Computed values

amorphous SiO2 surface with 4.1 OH groups per nm², band of the umbrella of CH3 bonded to Si (mixed with the twist of CH2 bonded to C and N; 3 modes per cell) at the reacting site after the step O-H* + SiMe3(NC4H8) → O-SiMe2(NC4H8)* + CH4, 1.5 nm² cell by r²SCAN+rVV10 (remark: one small patch, and a learned potential made the glass; the product may have lower forms) -> share of the named motion in the band 65 %